Calculated properties

Within a mean-field microkinetic model on r²SCAN+rVV10//rev-vdW-DF2 (worse than guessing on published processes), ABC-type thermal ALD of Ir on Ir(111) (A = Ir(EtCp)(cod), B = HI, C = H₂) (doses: 10 Pa for 2 s then 100 Pa for 10 s then 100 Pa for 10 s, with 5 s purges, cod: 1,5-cyclooctadiene) (remark: this model missed its lab check; the model has no sink for the precursor's carbon, so any that stays limits growth; self-limited growth) is found to have a net number of Ir atoms deposited per unit area per cycle at 400 °C of 1.3 atoms/nm².